Calculated properties

- orthorhombic HgCaAsI [Pmm2]: PBE+SOC effective mass of electrons 0.26 m_0
- tetragonal BaLi4N2 [I41/amd], (110) in-plane biaxial strain of +1%: DFT-PBEsol effective mass of electrons 0.29 m_0
- monoclinic AlGa3O6 [Cm], (010) in-plane biaxial strain of -1.5%: revPBE effective mass of electrons 0.28 m_0
- orthorhombic Au2Na4SbAs [Amm2]: DFT-PBE (remark: doubtful) effective mass of electrons 0.13 m_0
- monoclinic PbLi2O2 [C2/c]: DFT-PBE effective mass of electrons 0.61 m_0
- KSrCO3F [P-6m2], +4.5% uniaxial strain along [0001], other dimensions held: DFT (LDA) effective mass of electrons 0.58 m_0
- tetragonal ZrHfO4 [I41/a], uniaxial [001] strain of +1.5%, laterally clamped: DFT-PBE effective mass of electrons 0.90 m_0
- trigonal ZnCdSe2 [P3m1], uniaxial strain ε = +1% along [0001]: DFT-PBEsol effective mass of electrons 0.07 m_0
- rhombohedral ScInO3 [R3m]: DFT-r2SCAN effective mass of electrons 0.31 m_0
- orthorhombic Hf2Mg3O7 [Cmc21], (001) in-plane biaxial strain of +1.5%: LAK effective mass of electrons 0.45 m_0
- orthorhombic WMo3Te8 [Imm2], (010) in-plane biaxial strain of +2%: r2SCAN+rVV10 effective mass of electrons 0.71 m_0
- cubic ZrHfSr2O6 [Fm-3m]: WC effective mass of electrons 0.47 m_0
- rhombohedral Sn4S5Se3 [R3m], uniaxial strain ε = -1.5% along [1-100]: DFT-PBEsol effective mass of electrons 0.33 m_0
- monoclinic HfZr2GeO8 [Cm]: DFT-r2SCAN effective mass of electrons 0.99 m_0
- orthorhombic CaSi6N8 [Imm2]: DFT-PBE effective mass of electrons 1.46 m_0
- rhombohedral Cs6OCl4 [R-3c]: DFT (LDA) effective mass of electrons 0.36 m_0
- rhombohedral TaLi7O6 [R3], (0001) in-plane biaxial strain of +1.5%: DFT-r2SCAN (remark: doubtful) effective mass of electrons 2.74 m_0
- orthorhombic NbInO4 [Cmmm], with the lattice vectors of BiNbO4: DFT-PBE effective mass of electrons 0.43 m_0
- rhombohedral KO3Br [R3m], (0001) in-plane biaxial strain of -3%: PBEsol+D3 (remark: doubtful: it relaxed to a cell whose proportions differ from the given one's by over 8%) effective mass of electrons 0.51 m_0
- monoclinic ZrGeSi2O8 [C2], biaxially strained by -4.5% in the (100) plane, cell otherwise fixed: PW91 effective mass of electrons 0.69 m_0
- Pb6SnS7 [R-3m]: DFT-PBE (remark: doubtful) effective mass of electrons 0.14 m_0
- orthorhombic TaPb2YO6 [Amm2], uniaxial strain ε = +4.5% along [010]: r2SCAN+rVV10 effective mass of electrons 0.44 m_0
- HfTiS4 [I41/amd]: DFT-PBEsol effective mass of electrons 0.74 m_0
- Ba2ZrTiO6 [P4/mmm], -1.5% uniaxial strain along [110]: optB88-vdW effective mass of electrons 0.68 m_0